Simulation summary

Formula & System & Theory & Remark & Uncorrected E_form per vacancy with μ set by O2 at 0 K [eV] \\
\hline
Pca2_1 Hf0.5Zr0.5O2(111) ferroelectric capacitor with Rh(111) electrodes under short-circuit boundary conditions & 6 cation planes thick, ordered alloy, fcc Rh strained to fit the film, abrupt single-domain model, polarization counted from cubic fluorite, polarized from bottom to top, with one O vacancy just above cation plane 4 from the bottom (by its place in the cubic fluorite), on a site that is threefold in the bulk, one per 45 Å², neutral cell & LDA on r2SCAN+rVV10 geometries & not checked against measurements; includes a local reversal of the film's polarization; the defect may be spread over several sites; includes a change in the film far from the defect; includes a slide or shear of the stack; includes the electrode's rearranging & 4.88 \\